Calculated properties

| Formula | Symmetry | Case | Functional | Theoretical VBM–CBM gap [eV] | measured |
|---|---|---|---|---|---|
| platinum monoboride | - | film, in (11-20) orientation,, thickness of about 9 Å, with substitution of the outermost Pt by Pd | HSE | 0.00 | - |
| potassium gold phosphide K5AuP2 | R-3m | (11-20) face, 8.3 Å slab | HISS+SOC | 0.39 | - |
| Ta8W | I4/mmm | (100) surface, 14.7 Å film | r²SCAN | 0.00 | - |
| W-Rh compound WRh | P-1 | - | PBEsol+DMFT | 0.00 | WRh (phase not stated): band gap = 0 eV (a metal, no gap) |